Simulation summary

1. Zr2Fe3Al in P63/mmc: PBE volume 14.9 Å³/atom
2. ZrSiC2 in P3m1, No. 156: LDA lowest optical phonon at the zone centre (negative if imaginary) 24.81 cm⁻¹
3. In2PAs in P-4m2: PBEsol (remark: doubtful: so small a gap may close between the k-points) calculated band gap 0.08 eV
4. Ga4N2PAs in Pm, +0.8% biaxial strain in the (010) plane: PBEsol volume 16.2 Å³/atom
5. NaLaTi2O6 in Amm2, No. 38, +1.8% shear strain between [010] and [001]: PBE (remark: doubtful) mean electron effective mass 0.85 m_e
6. TiCoCu2 in P4mm, at 1.5 GPa: PBE density of states at the Fermi level 0.464 states/eV per atom
7. Y2InN3 in P-3m1, No. 164, at 10 GPa: HSE06+D3(BJ)-ATM calculated band gap 2.30 eV
8. ZrGeO4 in Cmmm, No. 65: PBEsol lattice constant a 6.537 Å, lattice constant b 6.678 Å, lattice constant c 3.060 Å, density 5.664 g/cm³, mean distance to the nearest neighbour 1.942 Å, shortest distance from Zr to its first shell of neighbours 2.059 Å
9. wurtzite CdSe in P63mc, +0.8% biaxial strain in the (11-20) plane: PET-OMAD-S (machine-learned potential) energy relative to the unstrained cell 0.721 meV/atom, mean in-plane stress, positive in tension 0.533 GPa
10. LiBi in P4/mmm: r²SCAN (remark: doubtful; without LO-TO splitting) highest zone-center phonon frequency 247 cm-1
11. Sn4S5Se3 in R3m, -2.25% uniaxial strain along [1-100]: r²SCAN lattice constant a 7.381 Å, lattice constant c 18.58 Å, density 4.881 g/cm³, mean distance to the nearest neighbour 2.597 Å, shortest distance from Sn to its first shell of neighbours 2.555 Å, longest distance from Sn to its first shell of neighbours 2.712 Å
12. PtNiSi2 in Pmn21: PBEsol density of states within about 0.2 eV of the Fermi level 0.253 states/eV per atom
13. TiIrSi2 in Pmmm, No. 47: PET-OMat-S (machine-learned potential) bulk modulus 176 GPa
14. HgSnN2 in R3m: revPBE calculated band gap 0.00 eV
15. ZrCl4 in P2/c, No. 13, +2.4% uniaxial strain along [100]: PET-MAD-S 1.6+D3(BJ) (machine-learned potential) energy relative to the unstrained cell 0.761 meV/atom, uniaxial stress, positive in tension 0.342 GPa
16. BiInO2Te in I4mm, No. 107: LDA density of states within about 0.2 eV of the Fermi level 0.205 states/eV per atom
17. AuMg4As3 in P-6m2, No. 187: LDA (remark: doubtful: it includes the strain energy of another functional's geometry) formation energy -0.27 eV/atom
18. HfVO4 in P21, No. 4: HSE03 largest spin moment on one atom 1.007 μB
19. CaCdCo4O8 in F-43m, No. 216, at 20 GPa: PBE (remark: doubtful) calculated smallest direct gap 0.707 eV
20. ordered LiCl0.5Br0.5 in Amm2, No. 38: PBE volume 20.8 Å³/atom
21. MoTiTe4 in P4/mmm, No. 123, +0.75% biaxial strain in the (001) plane: PBEsol lattice constant a 4.774 Å, lattice constant c 6.599 Å, density 7.224 g/cm³, mean distance to the nearest neighbour 2.891 Å, shortest distance from Ti to its first shell of neighbours 2.918 Å, longest distance from Ti to its first shell of neighbours 2.918 Å
22. AuBr, sheet, +1.5% uniaxial strain in its plane, at right angles to a shortest lattice vector: HSEsol ionization energy 6.05 eV
23. Au2BiSn in P-6m2, No. 187: PET-OMAD-S (machine-learned potential) volume 23.9 Å³/atom
24. cubic CaZrO3 in Pm-3m, No. 221: PBEsol (remark: doubtful) hole mass (harmonic mean over directions) 1.281 m_e
25. TaTe4 in P4/mcc, No. 124: PET-OMAD-S (machine-learned potential) formation energy -0.26 eV/atom
26. MgCoMn3O8 in R-3m, No. 166: r²SCAN net magnetic moment 0.92 μB/atom
27. VCoAg in Imm2, No. 44, +3% biaxial strain in the (001) plane, other dimensions held: PBE (remark: doubtful) density of states within about 0.2 eV of the Fermi level 0.976 states/eV per atom, mean Fermi velocity 1.818 10⁵ m/s, energy relative to the unstrained cell 26.40 meV/atom, mean in-plane stress, positive in tension 9.598 GPa
28. HfPtS2Se2, nanosheet: PBEsol (remark: doubtful) electron affinity 5.17 eV
29. ordered Hf0.6Zr0.4N in R-3m, No. 166, +3% uniaxial strain along [010]: LDA volume 11.5 Å³/atom
30. ordered ZnS0.25Se0.75 in P3m1, No. 156: PBE0@PBE calculated smallest direct gap 3.194 eV
31. HfZrN2 in P4/mmm, +1.6% biaxial strain in the (001) plane: PBEsol volume 11.9 Å³/atom
32. Pb2ZrSnO6 in Amm2, No. 38, +2% biaxial strain in the (001) plane, other dimensions held: PBE (remark: doubtful) hole mass (harmonic mean over directions) 1.596 m_e